Calculated properties

isolated Pt adatom on Cu(111) under 1.5% biaxial tensile strain | r2SCAN+rVV10 | distance to the nearest Cu atom (at the easiest hop's saddle): 2.38 Å | height above the clean surface's outermost atom (at the easiest hop's saddle): 1.82 Å | Bader charge (at the easiest hop's saddle): -0.50 e | magnitude of its Hirshfeld spin moment (at the easiest hop's saddle): 0.00 μB